Simulation summary

Sr2Co2GaC (Immm, no. 71)
functional: r²SCAN
ρλ along the worst axis: 226 ×10⁻¹⁶ Ω m²

PdSbTe4 (P2/m, no. 10)
functional: r²SCAN+rVV10
ρλ along the worst axis: 17.6 ×10⁻¹⁶ Ω m²